DFT results

When ordered YAlGe0.5Si0.5(010) surface (Amm2, No. 38) (film 4.0 angstroms in thickness) is calculated with GGA-PBE (remark: doubtful: it includes the strain energy of another functional's geometry), the surface formation energy is 1.2 J/m2.
We ran DFT-LDA on ordered In0.2Ga0.8P(010) surface (Cm, No. 8) (film 5.8 angstroms in thickness) (remark: doubtful: it includes the strain energy of another functional's geometry) and found that its surface formation energy is 1.0 J/m2.
We ran PET-MAD-S 1.6 (machine-learned potential) on BaPb3(0001) surface (R-3m, No. 166) (film 22.6 angstroms in thickness) and found that its surface formation energy is 0.3 J/m2.
We ran GGA-PBE on AlGaNP(11-20) surface (R3m, No. 160) (film 5.3 angstroms in thickness) and found that its surface formation energy is 0.7 J/m2.
In the lab, Bi (phase not stated) shows a mean surface energy of 0.501 J/m² (509 to 518 K). When rhombohedral elemental bismuth(11-20) surface (R-3m, No. 166) (film 9.2 angstroms in thickness) is calculated with optB88-vdW (remark: doubtful: it includes the strain energy of another functional's geometry), the surface formation energy is 0.5 J/m2.
When PdPtSi2(010) surface (Pmn2_1, No. 31) (film 11.1 angstroms in thickness) is calculated with GGA-PBEsol, the surface formation energy is 1.8 J/m2.
We ran GGA-PBEsol on Al2LiRh(110) surface (Fm-3m, No. 225) (film 6.4 angstroms in thickness) and found that its surface formation energy is 1.5 J/m2.
When the (101) surface of BaMn2As2 (I4/mmm) (11.2 Å film) is calculated with PET-OMat-S (machine-learned potential) (remark: not the ground state), the surface formation energy is 0.8 J/m2.
We ran GGA-PBE on Fe5Ni2(100) surface (C2/m, No. 12) (film 8.2 angstroms in thickness) (remark: doubtful: it includes the strain energy of another functional's geometry) and found that its surface formation energy is 2.6 J/m2.
In experiments on NbC (Fm-3m), the mean surface energy is 2.35 J/m². We ran GGA-PBE on cubic columbium carbide(001) surface (film 13.4 angstroms in thickness) and found that its surface formation energy is 1.4 J/m2.
We ran PET-OMat-S (machine-learned potential) on NiSiTa(110) surface (F-43m, No. 216) (film 6.0 angstroms in thickness) and found that its surface formation energy is 1.8 J/m2.
We ran revPBE on the (11-20) surface of LaHg2 (P6/mmm) (5.0 Å film) (remark: doubtful: it includes the strain energy of another functional's geometry) and found that its surface formation energy is 0.6 J/m2.
When SiO2 (amorphous) is measured, the mean surface energy is 0.259 J/m² (296 K, surface in air, HF solution calorimetry). When silicon(IV) oxide(100) surface (Pna2_1, No. 33) (film 5.1 angstroms in thickness) is calculated with RPBE (remark: doubtful: it includes the strain energy of another functional's geometry), the surface formation energy is 0.6 J/m2.
We ran rSCAN on zinc-blende cadmium monosulfide(110) surface (film 8.4 angstroms in thickness) (remark: doubtful: it includes the strain energy of another functional's geometry) and found that its surface formation energy is 0.4 J/m2.
We ran MACE-MPA-0 (machine-learned potential) on Ni2Rh3(100) surface (C2/m, No. 12) (film 7.5 angstroms in thickness) and found that its surface formation energy is 2.1 J/m2.
We ran GGA-PBEsol on AuBiCu(100) surface (P4/nmm, No. 129) (film 10.5 angstroms in thickness) and found that its surface formation energy is 0.8 J/m2.